Simulation summary

PbCdTe2 in R3m by r2SCAN+D3(BJ) -> mean atomic volume 38.3 Å^3/atom
BeZn2S2Te(010) surface in Imm2, no. 44, 3.9 Å slab by GGA-PBEsol (remark: doubtful: it includes the strain energy of another functional's geometry) -> surface energy γ 0.49 J m⁻²
SrLaGaO4 in Imm2, no. 44, neutral Ga antisite on the Sr site (Ga_Sr), 35-atom supercell at -1.5% equibiaxial strain parallel to (100), pure elements as reservoirs by WC (remark: doubtful: it includes the strain energy of another functional's geometry) -> formation enthalpy 5.20 eV
InGaSe2 in P4/nbm, no. 125 by GGA-PBEsol -> formation energy per atom -0.39 eV atom⁻¹
Mg2SSe(11-20) surface in P3m1, no. 156, 6.2 Å slab by GGA-PBE -> E_vac − E_CBM 3.18 eV
RbNaLi2O2 in Pmn21, (100) surface, 6.9 Å film by SCAN -> ionization potential 3.01 eV
BaSrTi2O6 in R3m, no. 160 by rigid-ion Morse (force field) (remark: doubtful) -> highest zone-center phonon frequency of the computed cell 808.3 cm-1
MoN in P63/mmc, no. 194, neutral Mo-site vacancy (V_Mo) (site 1 of 2), in the molybdenum-rich limit, using a cell of 32 atoms by LDA (remark: doubtful: it includes the strain energy of another functional's geometry) -> formation enthalpy 1.86 eV
Bi4Se3Te3 in Pm, neutral Bi vacancy (site 6 of 8), 40-atom cell, from the pure elements by MS2 (remark: doubtful: it includes the strain energy of another functional's geometry) -> formation enthalpy 2.15 eV
CdMgSSe in R3m, no. 160 by MACE-MPA-0 (machine-learned potential) -> formation energy per atom -0.98 eV atom⁻¹
VTi3Si4 in Pmmm, no. 47, Zr at the Ti position (Zr_Ti) (site 3 of 3), 1 in every 12 substituted by PET-MAD-S 1.6 (machine-learned potential) -> energy of substitution 0.26 eV
LuThAl6 in P-6m2, no. 187, neutral Al-site vacancy (V_Al) (12-fold site), 24-atom simulation cell, with respect to the elemental phases by r2SCAN+SOC (remark: doubtful: it includes the strain energy of another functional's geometry) -> formation enthalpy 1.72 eV